DFT results

formula; system; method; remark; square-wire resistivity at 295 K (5 nm wide) [μΩ cm]; square-wire resistivity at 295 K (10 nm wide) [μΩ cm]; square-wire resistivity at 295 K (20 nm wide) [μΩ cm]
alpha-TiCr₂; J ⟂ [110] within the (001) surface plane, single crystal, Fuchs-Sondheimer-type diffuse surfaces with p = 0; r2SCAN + a Boltzmann size-effect model; "not checked against measurements; its bulk resistivity comes from a calculation that missed its lab check"; 38.5; 26.5; 20.2